Relaxed structures from a DFT study of these cases:
- tris(cyclopentadienyl)lanthanum adsorbed on a full inhibitor layer of (dimethylamino)trimethylsilane (bound by SiMe3(NMe2) + H* → SiC3H9* + C2H7N; 2.5 per nm²) on amorphous HfO2 with 6.7 OH per nm²
- the reaction O-H* + LaCp3 → O-La(C5H5)2* + CpH (LaCp3 = tris(cyclopentadienyl)lanthanum) at a full inhibitor layer of (dimethylamino)trimethylsilane (bound by SiMe3(NMe2) + H* → SiC3H9* + C2H7N; 2.5 per nm²) on amorphous HfO2 with 6.7 OH per nm²
- the reaction O-[C3H9Si]* + LaCp3 → O-La(C5H5)2* + [C3H9Si]C5H5 (LaCp3 = tris(cyclopentadienyl)lanthanum) at a full inhibitor layer of (dimethylamino)trimethylsilane (bound by SiMe3(NMe2) + H* → SiC3H9* + C2H7N; 2.5 per nm²) on amorphous HfO2 with 6.7 OH per nm²
- tris(cyclopentadienyl)lanthanum adsorbed on a full inhibitor layer of (dimethylamino)trimethylsilane (bound by SiMe3(NMe2) + H* → SiC3H9* + C2H7N; 2.5 per nm²), less one molecule per cell, on amorphous HfO2 with 6.7 OH per nm²
- the reaction O-H* + LaCp3 → O-La(C5H5)2* + CpH (LaCp3 = tris(cyclopentadienyl)lanthanum) at a full inhibitor layer of (dimethylamino)trimethylsilane (bound by SiMe3(NMe2) + H* → SiC3H9* + C2H7N; 2.5 per nm²), less one molecule per cell, on amorphous HfO2 with 6.7 OH per nm²
- the reaction O-[C3H9Si]* + LaCp3 → O-La(C5H5)2* + [C3H9Si]C5H5 (LaCp3 = tris(cyclopentadienyl)lanthanum) at a full inhibitor layer of (dimethylamino)trimethylsilane (bound by SiMe3(NMe2) + H* → SiC3H9* + C2H7N; 2.5 per nm²), less one molecule per cell, on amorphous HfO2 with 6.7 OH per nm²

They can include metastable forms and reference structures, such as a clean host or a free molecule. Learned potentials proposed many of the starting structures, and made any amorphous part.

A slab (C24H53Hf28LaO63Si3), relaxed in r2SCAN+rVV10 with the first 49 atoms held:
172
Lattice="11.0452 0 0 -0.3012 10.8186 0 0 0 32.5" pbc="T T F"
H 3.936 6.808 6
O 4.147 7.473 6.655
H 0.503 1.544 7.021
H 2.618 3.776 7.005
O 1.034 0.885 7.479
O 1.971 3.436 7.627
H 6.892 8.544 7.691
O 1.544 9.102 7.869
O 9.528 8.735 8.066
Hf 3.057 7.979 8.209
H 4.377 10.627 8.22
O 2.018 6.307 8.3
O 4.565 9.685 8.312
O 6.901 8.257 8.61
Hf -0.088 9.996 8.559
O 10.165 4.413 8.75
Hf 2.333 1.742 8.914
O 4.261 1.958 8.916
Hf 1.026 4.792 8.981
H 6.879 6.044 8.958
O 9.872 0.572 9.287
O 6.962 5.309 9.578
O 7.571 2.533 9.751
Hf 8.725 8.243 9.782
O 1.72 0.124 9.932
Hf 5.617 9.168 10.042
O 1.548 3.061 10.13
Hf 8.717 4.309 10.109
O 3.958 7.954 10.117
Hf 5.618 2.347 10.356
O 9.403 6.454 10.389
O 10.53 9.066 10.431
O 5.564 0.263 10.567
Hf 8.797 1.012 10.78
O 7.66 9.826 10.836
O 0.983 5.385 10.872
O 5.046 4.194 10.951
O 6.887 7.56 10.973
O 9.74 2.813 11.216
Hf 6.206 5.764 11.69
O 1.466 8.172 11.661
Hf 0.733 10.249 11.7
Hf -0.152 6.857 11.828
Hf 0.517 3.438 11.92
O 7.726 4.499 11.956
O 4.279 2.079 12.061
O 6.846 1.814 12.203
Hf 3.387 7.977 12.179
O 5.192 9.052 12.168
O 9.966 0.183 12.262
O 4.174 6.124 12.345
O 0.999 1.493 12.354
Hf 5.179 0.306 12.643
O 10.285 5.046 12.595
O 2.785 10.193 12.572
Hf 4.037 3.957 12.808
O 9.404 8.104 12.8
Hf 7.379 8.69 12.754
O 2.067 4.012 13.152
O 6.738 6.889 13.47
O 6.714 10.464 13.487
Hf 7.487 3.149 13.579
O 5.807 4.315 13.586
O 0.441 9.914 13.734
O 0.383 6.882 13.925
Hf 10.778 1.07 13.995
O -0.067 3.162 14.197
O 2.993 8.105 14.25
O 8.849 1.742 14.312
O 4.504 0.007 14.558
Hf 10.235 5.161 14.58
O 3.856 2.796 14.829
O 8.294 4.695 14.833
Hf 10.138 8.609 14.755
Hf 2.251 10.071 14.753
O 6.476 1.888 14.922
H 5.748 4.873 14.93
O 7.929 8.761 14.865
O 1.535 1.244 15.094
Hf 1.862 3.342 15.102
O 3.219 5.239 15.138
Hf 7.888 0.153 15.162
Hf 7.445 6.659 15.377
Hf 1.897 6.819 15.395
O 9.607 10.534 15.395
O 9.481 6.842 15.624
O 0.759 5.034 15.814
Hf 4.839 1.46 15.918
O 5.85 5.308 15.855
O 0.986 8.646 15.872
O 3.361 0.019 16.687
O 6.637 0.238 16.833
Hf 4.177 4.875 16.91
O 6.784 7.453 17.056
O 2.547 3.436 17.162
O 2.889 6.564 17.239
H 2.674 0.257 17.317
H 10.968 1.642 17.336
O 5.099 2.958 17.442
H 10.428 3.34 17.366
H 6.146 6.982 17.609
H 6.004 3.05 17.762
H 8.309 8.809 17.817
C 10.942 2.56 17.934
H 7.655 4.079 18.118
H 2.808 7.028 18.084
H 9.135 10.373 18.061
C 8.331 9.72 18.416
Si 6.685 10.592 18.399
Si 1.596 3.103 18.481
H 5.064 8.709 18.51
H 2.335 9.135 18.531
H 8.267 5.63 18.65
O 5.037 5.652 18.558
H 10.335 2.361 18.823
C 7.735 4.735 18.991
H 1 5.427 19.04
H 10.768 8.824 19.013
H 4.357 10.237 19.043
H 7.94 1.969 19.075
C 5.26 9.621 19.074
H 1.837 0.737 19.228
H 3.434 1.527 19.172
C 2.384 1.668 19.437
C 1.907 8.64 19.393
H 8.57 9.438 19.446
C 7.167 1.298 19.458
H 6.237 1.861 19.541
C 1.511 4.61 19.557
C 0.525 8.475 19.647
H 8.368 4.232 19.726
Si 6.105 5.294 19.749
H 2.504 4.972 19.838
H 10.012 0.543 20.065
H 5.445 9.364 20.118
H 6.989 7.573 20.155
H 4.798 3.248 20.325
C 2.623 8.002 20.433
H 7.467 1.015 20.471
H 2.341 1.899 20.507
H 0.964 4.419 20.483
H 3.696 7.933 20.508
C 6.552 6.789 20.776
C 0.389 7.75 20.847
C 5.298 4.041 20.885
C 10.262 0.537 21.115
H 5.696 7.203 21.312
H 10.504 7.441 21.302
C 1.685 7.463 21.339
H 0.173 2.529 21.425
H 4.907 0.845 21.465
H 4.534 4.548 21.482
H 7.297 6.5 21.524
H 6.003 3.573 21.577
La 1.445 10.251 21.728
C 10.907 1.576 21.83
H 9.167 9.394 21.794
C 9.676 10.318 22.023
H 1.917 6.893 22.228
C 4.349 0.433 22.295
H 4.686 9.123 22.314
C 4.093 9.917 22.741
C 3.477 1.152 23.149
H 3.25 2.207 23.082
C -0.017 1.175 23.172
C 10.171 10.699 23.292
C 3.24 9.8 23.86
H 0.425 1.754 23.968
C 2.987 0.255 24.121
H 10.091 10.125 24.204
H 3.075 8.904 24.444
H 2.311 0.496 24.928

A slab (C24H53Hf28LaO63Si3), relaxed in r2SCAN+rVV10 with the first 49 atoms held:
172
Lattice="11.0452 0 0 -0.3012 10.8186 0 0 0 32.5" pbc="T T F"
H 3.936 6.808 6
O 4.147 7.473 6.655
H 0.503 1.544 7.021
H 2.618 3.776 7.005
O 1.034 0.885 7.479
O 1.971 3.436 7.627
H 6.892 8.544 7.691
O 1.544 9.102 7.869
O 9.528 8.735 8.066
Hf 3.057 7.979 8.209
H 4.377 10.627 8.22
O 2.018 6.307 8.3
O 4.565 9.685 8.312
O 6.901 8.257 8.61
Hf -0.088 9.996 8.559
O 10.165 4.413 8.75
Hf 2.333 1.742 8.914
O 4.261 1.958 8.916
Hf 1.026 4.792 8.981
H 6.879 6.044 8.958
O 9.872 0.572 9.287
O 6.962 5.309 9.578
O 7.571 2.533 9.751
Hf 8.725 8.243 9.782
O 1.72 0.124 9.932
Hf 5.617 9.168 10.042
O 1.548 3.061 10.13
Hf 8.717 4.309 10.109
O 3.958 7.954 10.117
Hf 5.618 2.347 10.356
O 9.403 6.454 10.389
O 10.53 9.066 10.431
O 5.564 0.263 10.567
Hf 8.797 1.012 10.78
O 7.66 9.826 10.836
O 0.983 5.385 10.872
O 5.046 4.194 10.951
O 6.887 7.56 10.973
O 9.74 2.813 11.216
Hf 6.206 5.764 11.69
O 1.466 8.172 11.661
Hf 0.733 10.249 11.7
Hf -0.152 6.857 11.828
Hf 0.517 3.438 11.92
O 7.726 4.499 11.956
O 4.279 2.079 12.061
O 6.846 1.814 12.203
Hf 3.387 7.977 12.179
O 5.192 9.052 12.168
O 9.963 0.179 12.266
O 0.993 1.491 12.349
O 4.173 6.119 12.346
Hf 5.172 0.304 12.642
O 10.292 5.043 12.602
O 2.788 10.191 12.563
Hf 7.383 8.699 12.747
Hf 4.039 3.961 12.81
O 9.406 8.1 12.793
O 2.074 3.973 13.159
O 6.743 6.893 13.469
O 6.703 10.462 13.485
Hf 7.489 3.143 13.583
O 5.807 4.31 13.592
O 0.446 9.912 13.736
O 0.375 6.884 13.924
Hf 10.791 1.071 13.997
O -0.062 3.163 14.221
O 2.996 8.109 14.241
O 8.859 1.743 14.297
O 4.484 0.043 14.549
Hf 10.229 5.16 14.589
O 8.289 4.698 14.825
Hf 10.14 8.608 14.751
O 7.947 8.773 14.845
Hf 2.253 10.081 14.767
O 6.485 1.88 14.931
O 3.877 2.814 14.937
H 5.776 4.858 14.927
Hf 7.906 0.152 15.149
O 1.561 1.241 15.083
Hf 1.866 3.348 15.126
O 3.203 5.222 15.108
Hf 7.426 6.678 15.37
Hf 1.905 6.821 15.371
O 9.623 10.538 15.396
O 9.465 6.847 15.635
O 0.753 5.049 15.828
O 5.869 5.297 15.855
O 0.986 8.634 15.879
Hf 4.871 1.429 15.96
O 3.12 10.753 16.691
O 6.717 0.241 16.845
Hf 4.186 4.828 16.877
O 6.639 7.593 16.942
O 2.517 3.498 17.203
O 2.955 6.595 17.18
H 0.11 1.593 17.36
O 5.103 2.921 17.475
H 10.388 3.197 17.464
H 6.001 7.152 17.514
H 2.596 10.688 17.495
H 7.52 4.363 17.8
H 5.963 2.995 17.903
H 3.089 7.183 17.928
H 8.322 8.755 17.872
C -0.038 2.471 17.999
H 9.297 10.242 18.021
H 8.144 5.924 18.3
C 8.444 9.688 18.424
Si 6.889 10.721 18.411
Si 1.591 3.195 18.542
H 8.263 2.134 18.556
O 4.937 5.582 18.576
H 1.172 8.089 18.641
C 7.72 4.988 18.676
H 5.097 9.074 18.81
H 10.444 2.143 18.877
H 0.769 5.526 18.884
C 7.657 1.518 19.224
H 4.59 10.703 19.249
H 2.578 1.017 19.285
H 8.487 4.489 19.268
C 5.427 9.999 19.282
H 6.792 2.099 19.539
C 1.307 4.794 19.491
H 8.678 9.436 19.463
C 1.586 8.439 19.579
C 2.475 2.026 19.688
Si 6.158 5.381 19.66
H 2.277 5.208 19.793
H 9.422 7.066 19.835
H 3.549 7.361 19.772
H 3.475 2.398 19.921
H 8.251 1.335 20.126
H 6.839 7.734 20.094
C 2.829 8.07 20.162
H 0.026 9.86 20.25
H 5.632 9.791 20.334
H 5.349 3.115 20.412
H 0.714 4.532 20.377
C 0.978 9.381 20.428
H 1.928 1.925 20.63
C 6.34 6.943 20.655
C 5.74 4.021 20.874
C 9.468 6.931 20.907
H 5.353 7.311 20.941
H 9.492 4.709 21.152
C 2.981 8.798 21.359
H 6.625 3.746 21.456
C 1.826 9.59 21.54
H 4.99 4.375 21.583
C 9.507 5.693 21.599
H 6.916 6.768 21.565
H 9.407 9.018 21.674
La 0.997 6.883 21.909
C 9.457 7.957 21.87
H 3.828 8.752 22.028
H 2.871 3.969 22.188
H 1.647 10.272 22.36
H 4.298 6.203 22.656
C 2.618 4.755 22.887
C 9.528 5.962 22.98
C 3.372 5.923 23.136
C 9.517 7.363 23.151
C 1.49 4.771 23.736
H 0.732 4.003 23.798
H 9.56 5.229 23.771
C 2.702 6.666 24.133
H 9.511 7.887 24.096
C 1.541 5.951 24.508
H 3.035 7.604 24.555
H 0.826 6.251 25.26

A slab (C24H53Hf28LaO63Si3), relaxed in r2SCAN+rVV10 with the first 49 atoms held:
172
Lattice="11.0452 0 0 -0.3012 10.8186 0 0 0 32.5" pbc="T T F"
H 3.936 6.808 6
O 4.147 7.473 6.655
H 0.503 1.544 7.021
H 2.618 3.776 7.005
O 1.034 0.885 7.479
O 1.971 3.436 7.627
H 6.892 8.544 7.691
O 1.544 9.102 7.869
O 9.528 8.735 8.066
Hf 3.057 7.979 8.209
H 4.377 10.627 8.22
O 2.018 6.307 8.3
O 4.565 9.685 8.312
O 6.901 8.257 8.61
Hf -0.088 9.996 8.559
O 10.165 4.413 8.75
Hf 2.333 1.742 8.914
O 4.261 1.958 8.916
Hf 1.026 4.792 8.981
H 6.879 6.044 8.958
O 9.872 0.572 9.287
O 6.962 5.309 9.578
O 7.571 2.533 9.751
Hf 8.725 8.243 9.782
O 1.72 0.124 9.932
Hf 5.617 9.168 10.042
O 1.548 3.061 10.13
Hf 8.717 4.309 10.109
O 3.958 7.954 10.117
Hf 5.618 2.347 10.356
O 9.403 6.454 10.389
O 10.53 9.066 10.431
O 5.564 0.263 10.567
Hf 8.797 1.012 10.78
O 7.66 9.826 10.836
O 0.983 5.385 10.872
O 5.046 4.194 10.951
O 6.887 7.56 10.973
O 9.74 2.813 11.216
Hf 6.206 5.764 11.69
O 1.466 8.172 11.661
Hf 0.733 10.249 11.7
Hf -0.152 6.857 11.828
Hf 0.517 3.438 11.92
O 7.726 4.499 11.956
O 4.279 2.079 12.061
O 6.846 1.814 12.203
Hf 3.387 7.977 12.179
O 5.192 9.052 12.168
O 9.967 0.183 12.261
O 4.175 6.125 12.346
O 0.999 1.494 12.353
Hf 5.178 0.305 12.644
O 10.284 5.046 12.594
O 2.785 10.194 12.571
Hf 4.037 3.957 12.807
O 9.402 8.104 12.802
Hf 7.378 8.687 12.756
O 2.066 4.015 13.152
O 6.738 6.886 13.47
O 6.715 10.461 13.487
Hf 7.485 3.15 13.579
O 5.806 4.314 13.587
O 0.439 9.913 13.733
O 0.384 6.88 13.924
Hf 10.778 1.069 13.994
O -0.066 3.161 14.197
O 2.993 8.104 14.248
O 8.85 1.745 14.313
O 4.502 0.006 14.558
Hf 10.235 5.159 14.579
O 3.853 2.794 14.828
O 8.293 4.695 14.836
Hf 10.137 8.609 14.755
Hf 2.25 10.074 14.754
O 6.472 1.887 14.916
H 5.741 4.877 14.935
O 7.925 8.756 14.871
O 1.537 1.24 15.09
Hf 1.862 3.342 15.1
O 3.217 5.238 15.141
Hf 7.887 0.157 15.16
Hf 7.449 6.657 15.382
Hf 1.895 6.82 15.393
O 9.605 10.532 15.394
O 9.485 6.839 15.621
O 0.758 5.032 15.813
Hf 4.837 1.46 15.917
O 5.844 5.311 15.858
O 0.985 8.646 15.873
O 3.365 0.014 16.684
O 6.64 0.25 16.831
Hf 4.17 4.873 16.915
O 6.81 7.428 17.08
O 2.542 3.432 17.163
O 2.883 6.565 17.24
H 2.696 0.229 17.339
H 10.959 1.627 17.291
H 10.404 3.321 17.334
O 5.098 2.957 17.44
H 6.169 6.954 17.628
H 6.003 3.049 17.761
C 10.923 2.54 17.896
H 8.302 8.809 17.864
H 2.8 7.012 18.094
H 9.138 10.371 18.1
H 7.654 4.12 18.226
C 8.319 9.731 18.446
Si 6.678 10.609 18.4
Si 1.569 3.092 18.466
H 5.099 8.703 18.488
H 1.94 9.038 18.49
O 5.017 5.65 18.567
H 10.316 2.328 18.782
H 8.231 5.672 18.796
H 0.955 5.413 19.006
C 5.25 9.626 19.05
H 4.33 10.213 18.984
H 7.933 1.984 19.072
C 7.7 4.766 19.109
H 1.795 0.725 19.219
H 3.397 1.509 19.173
C 2.345 1.654 19.43
C 1.696 8.557 19.43
H 10.519 8.563 19.398
C 7.159 1.316 19.459
H 6.232 1.883 19.547
C 1.45 4.598 19.54
H 8.528 9.469 19.487
Si 6.031 5.288 19.805
H 8.312 4.26 19.861
H 2.433 4.962 19.853
C 0.39 8.297 19.903
H 10.032 0.571 20.109
H 5.414 9.382 20.101
H 4.737 3.208 20.288
H 6.859 7.574 20.311
H 3.688 8.038 20.275
H 0.873 4.403 20.447
C 2.615 8.017 20.364
H 7.464 1.031 20.471
H 2.295 1.885 20.501
C 5.193 4.003 20.883
C 6.386 6.772 20.882
C 0.5 7.617 21.134
C 10.276 0.526 21.16
H 5.479 7.162 21.35
H 4.902 0.801 21.391
H 4.391 4.487 21.449
C 1.875 7.442 21.418
H 0.183 2.508 21.549
H 5.873 3.539 21.601
H 7.071 6.483 21.685
H 10.724 7.264 21.742
H 9.183 9.356 21.763
La 1.454 10.22 21.758
C 10.915 1.541 21.917
C 9.682 10.277 22.029
C 4.366 0.408 22.245
H 2.289 6.936 22.28
H 4.696 9.096 22.289
C 4.12 9.902 22.718
H 3.295 2.203 23.026
C 3.518 1.148 23.107
C -0.022 1.092 23.245
C 10.166 10.613 23.314
C 3.297 9.811 23.862
C 3.054 0.273 24.111
H 0.409 1.644 24.066
H 10.075 10.007 24.207
H 3.148 8.928 24.47
H 2.404 0.533 24.933

A slab (C9H38Hf28O63Si3), relaxed in r2SCAN+rVV10 with the first 49 atoms held:
141
Lattice="11.0452 0 0 -0.3012 10.8186 0 0 0 30" pbc="T T F"
H 3.936 6.808 6
O 4.147 7.473 6.655
H 0.503 1.544 7.021
H 2.618 3.776 7.005
O 1.034 0.885 7.479
O 1.971 3.436 7.627
H 6.892 8.544 7.691
O 1.544 9.102 7.87
O 9.528 8.735 8.066
Hf 3.057 7.979 8.209
H 4.377 10.627 8.22
O 2.018 6.307 8.3
O 4.565 9.685 8.312
O 6.901 8.257 8.61
Hf -0.088 9.996 8.559
O 10.165 4.413 8.75
Hf 2.333 1.742 8.914
O 4.261 1.958 8.916
Hf 1.026 4.792 8.981
H 6.879 6.044 8.958
O 9.872 0.572 9.287
O 6.962 5.309 9.578
O 7.571 2.533 9.751
Hf 8.725 8.243 9.782
O 1.72 0.124 9.932
Hf 5.617 9.168 10.042
O 1.548 3.061 10.13
Hf 8.717 4.309 10.109
O 3.958 7.954 10.117
Hf 5.618 2.347 10.356
O 9.403 6.454 10.389
O 10.53 9.066 10.431
O 5.564 0.263 10.567
Hf 8.797 1.012 10.78
O 7.66 9.826 10.836
O 0.983 5.385 10.872
O 5.046 4.194 10.951
O 6.887 7.56 10.973
O 9.74 2.813 11.216
Hf 6.206 5.764 11.69
O 1.466 8.172 11.661
Hf 0.733 10.249 11.7
Hf -0.152 6.857 11.828
Hf 0.517 3.438 11.92
O 7.726 4.499 11.956
O 4.279 2.079 12.061
O 6.846 1.814 12.203
Hf 3.387 7.977 12.179
O 5.192 9.052 12.168
O 9.961 0.181 12.265
O 0.992 1.492 12.349
O 4.172 6.122 12.345
Hf 5.175 0.304 12.643
O 10.288 5.045 12.597
O 2.785 10.195 12.567
Hf 4.037 3.958 12.81
O 9.404 8.102 12.799
Hf 7.379 8.695 12.753
O 2.068 4.002 13.154
O 6.738 6.892 13.468
O 6.707 10.463 13.494
Hf 7.49 3.144 13.582
O 5.809 4.311 13.587
O 0.44 9.914 13.733
O 0.384 6.883 13.922
Hf 10.777 1.069 13.994
O -0.067 3.161 14.205
O 2.995 8.108 14.244
O 8.85 1.738 14.312
O 4.497 0.022 14.555
Hf 10.236 5.16 14.582
O 8.295 4.695 14.828
Hf 10.137 8.611 14.752
Hf 2.249 10.082 14.759
O 6.483 1.886 14.939
O 3.863 2.802 14.854
H 5.764 4.862 14.928
O 7.934 8.764 14.86
O 1.545 1.241 15.081
Hf 1.861 3.343 15.11
O 3.215 5.235 15.132
Hf 7.89 0.149 15.17
Hf 7.443 6.663 15.373
Hf 1.899 6.828 15.382
O 9.611 10.533 15.398
O 9.48 6.842 15.624
O 0.761 5.043 15.816
Hf 4.844 1.455 15.932
O 5.86 5.299 15.854
O 0.987 8.645 15.87
O 3.375 0.001 16.683
O 6.651 0.217 16.849
Hf 4.18 4.861 16.895
O 6.754 7.484 17.028
O 2.54 3.455 17.168
O 2.923 6.593 17.215
H -0.006 1.629 17.263
H 2.739 0.151 17.388
H 10.375 3.277 17.402
O 5.105 2.957 17.451
H 6.119 7.008 17.581
H 6.005 3.045 17.784
C 10.955 2.505 17.915
H 8.33 8.777 17.937
H 3.033 7.13 18.003
H 7.636 4.129 18.099
H 9.123 10.364 18.102
Si 6.681 10.58 18.425
Si 1.582 3.114 18.488
O 5.009 5.67 18.546
C 8.331 9.715 18.491
H 8.236 5.699 18.586
H 5.076 8.692 18.589
H 10.379 2.196 18.794
H 0.907 5.442 18.923
H 4.315 10.247 18.94
H 7.939 1.976 19.007
C 7.725 4.804 18.955
C 5.216 9.648 19.093
H 1.995 0.765 19.245
H 3.477 1.734 19.327
C 7.194 1.31 19.45
C 2.397 1.753 19.489
C 1.402 4.662 19.506
H 8.586 9.495 19.533
H 6.268 1.869 19.583
H 8.383 4.325 19.685
Si 6.098 5.345 19.731
H 2.374 5.045 19.831
H 6.954 7.637 20.119
H 5.321 9.469 20.165
H 7.553 1.045 20.449
H 4.86 3.267 20.354
H 0.806 4.471 20.402
H 2.229 1.9 20.559
C 6.495 6.864 20.737
C 5.347 4.082 20.89
H 5.605 7.284 21.21
H 4.584 4.569 21.503
H 7.203 6.605 21.53
H 6.087 3.648 21.567

A slab (C9H38Hf28O63Si3), relaxed in r2SCAN+rVV10 with the first 49 atoms held:
141
Lattice="11.0452 0 0 -0.3012 10.8186 0 0 0 30" pbc="T T F"
H 3.936 6.808 6
O 4.147 7.473 6.655
H 0.503 1.544 7.021
H 2.618 3.776 7.005
O 1.034 0.885 7.479
O 1.971 3.436 7.627
H 6.892 8.544 7.691
O 1.544 9.102 7.87
O 9.528 8.735 8.066
Hf 3.057 7.979 8.209
H 4.377 10.627 8.22
O 2.018 6.307 8.3
O 4.565 9.685 8.312
O 6.901 8.257 8.61
Hf -0.088 9.996 8.559
O 10.165 4.413 8.75
Hf 2.333 1.742 8.914
O 4.261 1.958 8.916
Hf 1.026 4.792 8.981
H 6.879 6.044 8.958
O 9.872 0.572 9.287
O 6.962 5.309 9.578
O 7.571 2.533 9.751
Hf 8.725 8.243 9.782
O 1.72 0.124 9.932
Hf 5.617 9.168 10.042
O 1.548 3.061 10.13
Hf 8.717 4.309 10.109
O 3.958 7.954 10.117
Hf 5.618 2.347 10.356
O 9.403 6.454 10.389
O 10.53 9.066 10.431
O 5.564 0.263 10.567
Hf 8.797 1.012 10.78
O 7.66 9.826 10.836
O 0.983 5.385 10.872
O 5.046 4.194 10.951
O 6.887 7.56 10.973
O 9.74 2.813 11.216
Hf 6.206 5.764 11.69
O 1.466 8.172 11.661
Hf 0.733 10.249 11.7
Hf -0.152 6.857 11.828
Hf 0.517 3.438 11.92
O 7.726 4.499 11.956
O 4.279 2.079 12.061
O 6.846 1.814 12.203
Hf 3.387 7.977 12.179
O 5.192 9.052 12.168
O 9.961 0.181 12.264
O 0.993 1.492 12.349
O 4.172 6.122 12.346
Hf 5.175 0.304 12.643
O 10.288 5.045 12.597
O 2.785 10.195 12.567
Hf 4.037 3.957 12.81
O 9.404 8.103 12.798
Hf 7.379 8.695 12.753
O 2.068 4.003 13.154
O 6.738 6.892 13.468
O 6.707 10.463 13.493
Hf 7.49 3.144 13.582
O 5.809 4.311 13.587
O 0.44 9.914 13.733
O 0.383 6.883 13.921
Hf 10.777 1.069 13.994
O -0.067 3.162 14.205
O 2.995 8.108 14.244
O 8.85 1.739 14.312
O 4.497 0.022 14.555
Hf 10.236 5.16 14.582
O 8.295 4.695 14.829
Hf 10.137 8.611 14.752
Hf 2.249 10.082 14.759
O 6.483 1.886 14.939
O 3.863 2.803 14.854
H 5.763 4.863 14.928
O 7.934 8.763 14.86
O 1.545 1.241 15.081
Hf 1.862 3.344 15.11
O 3.215 5.235 15.131
Hf 7.89 0.149 15.169
Hf 7.443 6.663 15.373
Hf 1.899 6.828 15.381
O 9.611 10.533 15.398
O 9.48 6.842 15.624
O 0.761 5.044 15.816
Hf 4.844 1.455 15.932
O 5.861 5.299 15.854
O 0.988 8.645 15.87
O 3.375 0.001 16.683
O 6.652 0.217 16.848
Hf 4.18 4.862 16.894
O 6.754 7.485 17.028
O 2.54 3.454 17.167
O 2.923 6.594 17.215
H -0.007 1.632 17.264
H 2.739 0.153 17.387
O 5.106 2.958 17.449
H 10.373 3.279 17.406
H 6.118 7.01 17.58
H 6.008 3.046 17.779
C 10.955 2.507 17.917
H 8.327 8.773 17.941
H 3.033 7.131 18.003
H 7.637 4.134 18.099
H 9.125 10.359 18.096
Si 6.684 10.582 18.425
Si 1.582 3.115 18.488
O 5.009 5.671 18.545
C 8.333 9.714 18.491
H 8.238 5.703 18.589
H 5.078 8.695 18.596
H 10.381 2.196 18.796
H 0.907 5.443 18.922
H 4.317 10.252 18.939
H 7.948 1.977 18.999
C 7.726 4.808 18.956
C 5.218 9.654 19.096
H 1.998 0.765 19.243
H 3.478 1.738 19.331
C 7.202 1.314 19.445
C 2.397 1.754 19.489
C 1.404 4.664 19.505
H 8.588 9.499 19.533
H 6.278 1.876 19.578
H 8.383 4.328 19.687
Si 6.098 5.348 19.731
H 2.376 5.048 19.828
H 6.951 7.641 20.119
H 5.321 9.48 20.169
H 7.563 1.051 20.444
H 4.864 3.267 20.355
H 0.809 4.473 20.402
H 2.225 1.9 20.559
C 6.491 6.868 20.736
C 5.349 4.084 20.891
H 5.6 7.287 21.207
H 4.584 4.57 21.503
H 7.198 6.61 21.531
H 6.089 3.652 21.568
